DFT results

Compound  Space group  Theory  Calculated Kane energy of the transition across the least direct gap [eV]
orthorhombic SiP$_{2}$  #62  r2SCAN meta-GGA  0.07
Ca$_{2}$HgAs$_{2}$  #36  r2SCAN+rVV10  1.26